Computed values

According to DFT-r2SCAN, the (1 1 2) face of HfNi2B2 (I4/mmm) (nonmagnetic calculation) has a surface energy per unit area of 2.45 J/m².

According to r²SCAN+rVV10, the (1 0 1) face of SrSbF5 (Pbcm) has a surface energy per unit area of 0.50 J/m².

At the DFT-r2SCAN level, the (2 1 0) face of cubic barium tin oxide shows a surface energy per unit area of 1.40 J/m².

At the DFT-r2SCAN level, the (01-12) face of InMo6Se8 Chevrel phase shows a surface energy per unit area of 0.36 J/m².

At the DFT-r2SCAN level, the (1 2 0) face of Sr5Ga2As6 (Pbam) shows a surface energy per unit area of 0.75 J/m².

At the r²SCAN+rVV10 level, the (0 1 0) face of Sc3SeS2 (Immm) shows a surface energy per unit area of 0.68 J/m².

According to r²SCAN+rVV10, the (1 3 0) face of CsI7 (Cmcm) has a surface energy per unit area of 0.12 J/m².

At the DFT-r2SCAN level, the (1 0 0) face of CeRhSi3 (I4mm) shows a surface energy per unit area of 1.27 J/m².

At the DFT-r2SCAN level, the (0 1 0) face of holmium orthotantalate (C2/c) shows a surface energy per unit area of 0.83 J/m².

According to DFT-r2SCAN, the (11-21) face of Ca2Au6Ge3 (P-62m) has a surface energy per unit area of 0.77 J/m².

According to DFT-r2SCAN, the (110) surface of Gd3ScTa12O36 (Cm) has a surface energy per unit area of 1.22 J/m².

According to DFT-r2SCAN, the (1 1 0) face of Y2Sc3Rh2 (C2/c) has a surface energy per unit area of 1.25 J/m².

At the DFT-r2SCAN level, the (1 1 0) face of Cu2BeGeS4 (I-42m) shows a surface energy per unit area of 0.65 J/m².

At the DFT-r2SCAN level, the (111) surface of Li15Ge4 (I-43d) shows a surface energy per unit area of 0.74 J/m².

According to r²SCAN+rVV10, the (01-15) surface of Y2Hf2N3 (R-3m) has a surface energy per unit area of 1.47 J/m².

At the r²SCAN+rVV10 level, the (01-1) surface of NaTi5Te10 (P-1) shows a surface energy per unit area of 0.20 J/m².

According to DFT (LDA), the (0 0 1) face of Lu2Ni2Al (Immm) (nonmagnetic calculation) has a surface energy per unit area of 1.54 J/m².

According to DFT-r2SCAN, the (1 1 1) face of Sc2PdIn (Fm-3m) has a surface energy per unit area of 1.17 J/m².

According to DFT-r2SCAN, the (103) surface of Y7InV8O32 (I-4) has a surface energy per unit area of 1.06 J/m².

At the DFT-r2SCAN level, the (112) surface of LaHo2Si4 (Immm) shows a surface energy per unit area of 1.06 J/m².

At the r²SCAN+rVV10 level, the (101) surface of LuGa3(NO2)4(NO3)16 (I-4) (remark: may be polar) shows a surface energy per unit area of 0.27 J/m².

According to DFT-r2SCAN, the (1 0 1) face of ThZn12 (I4/mmm) has a surface energy per unit area of 1.04 J/m².

At the DFT-r2SCAN level, the (110) surface of AgMg2AlS4 (I-42m) shows a surface energy per unit area of 0.64 J/m².

At the r²SCAN+rVV10 level, the (40-1) surface of Cd2Sn2As3P (C2) shows a surface energy per unit area of 0.80 J/m².

At the DFT-r2SCAN level, the (2 1 0) face of LaPdGa (Pnma) shows a surface energy per unit area of 1.01 J/m².

According to DFT-r2SCAN, the (1 0 1) face of Hf5C4O (C2/m) has a surface energy per unit area of 1.84 J/m².

According to r²SCAN+rVV10, the (1 1 -2) face of Ga2S5 (C2/m) (remark: perhaps lowered by a distortion) has a surface energy per unit area of 0.19 J/m².

According to DFT-r2SCAN, the (20-21) face of Ta2CuGa3 (P63/mmc) has a surface energy per unit area of 1.79 J/m².

At the DFT-r2SCAN level, the (1 0 0) face of V5Si4 (Pnma) shows a surface energy per unit area of 2.13 J/m².

According to DFT-r2SCAN, the (10-11) face of Cu2HfSn (P63/mmc) has a surface energy per unit area of 1.51 J/m².

At the DFT-r2SCAN level, the (3 1 0) face of eta6-Cu5Sn4 shows a surface energy per unit area of 0.82 J/m².

At the DFT-r2SCAN level, the (2 0 1) face of AgZnGaS3 (C2221) shows a surface energy per unit area of 0.50 J/m².